[PET-OMat-S (machine-learned potential)] cubic SrMg4Sc (F-43m): formation energy from the elements = 0.0 eV per atom
[PBEsol] orthorhombic Ti6HfNb2In3 (Cmmm): formation energy from the elements = -0.2 eV per atom
[AM05] trigonal Cd2Be2STe3 (P3m1) (remark: doubtful: it includes the strain energy of another functional's geometry): formation energy from the elements = -0.3 eV per atom
[PET-MAD-S 1.6+D3(BJ) (machine-learned potential)] rhombohedral HgCd5S4Te2 (R3): formation energy from the elements = -0.6 eV per atom
[LAK] half-Heusler ScPtSb (F-43m): formation energy from the elements = -1.3 eV per atom
[HSE06] tetragonal W2Mo2Ge3Si5 (P4mm): formation energy from the elements = -0.3 eV per atom
[PET-OMAD-S+D3(BJ) (machine-learned potential)] trigonal MgZn2S3 (P31m): formation energy from the elements = -1.1 eV per atom
[BEEF-vdW] monoclinic SbTe2 (C2/m): formation energy from the elements = -0.1 eV per atom
[LDA] orthorhombic CsRbLi4Sb2 (Pmm2): formation energy from the elements = -0.6 eV per atom
[PET-OMat-S (machine-learned potential)] HfCo3Zn2 (P4/mmm): formation energy from the elements = -0.2 eV per atom
[RPA@r²SCAN] tetragonal CsNaPdH2 (I4mm): formation energy from the elements = -0.2 eV per atom
[LDA] B19 TiPd (Pmma) (remark: doubtful: it includes the strain energy of another functional's geometry): formation energy from the elements = -0.6 eV per atom
[MACE-MPA-0 (machine-learned potential)] HfTiN2O (I4mm): formation energy from the elements = -2.2 eV per atom
[HSE06+D3(BJ)] monoclinic Bi2Te5 (C2/m): formation energy from the elements = 0.0 eV per atom
[vdW-DF3-opt2] Li2ZnGeSe4 (Pc) (remark: doubtful: it includes the strain energy of another functional's geometry): formation energy from the elements = -0.8 eV per atom
[SCAN] rhombohedral Zr3TiS8 (R-3m) (remark: doubtful: it includes the strain energy of another functional's geometry): formation energy from the elements = -1.7 eV per atom
[MACE-MPA-0 (machine-learned potential)] triclinic Zr4As3PTe2Se2 (P1): formation energy from the elements = -0.9 eV per atom
[BLYP] In3Al2GaSb6 (C2/m): formation energy from the elements = 0.0 eV per atom
[r2SCAN] trigonal In2CF2 (P-3m1): formation energy from the elements = -1.0 eV per atom
[r2SCAN] TiNiCuSi2 (I-4m2): formation energy from the elements = -0.5 eV per atom
[MACE-MPA-0 (machine-learned potential)] orthorhombic Sn5Ge2Pb3 (Imm2): formation energy from the elements = 0.1 eV per atom
[r²SCAN+SOC] monoclinic Rb2SnZn2Te4 (C2/m): formation energy from the elements = -0.7 eV per atom
[PBEsol] trigonal GaWCN (P3m1): formation energy from the elements = 0.1 eV per atom
[r²SCAN+SOC] tetragonal Zr3Cu2 (I4/mmm): formation energy from the elements = -0.1 eV per atom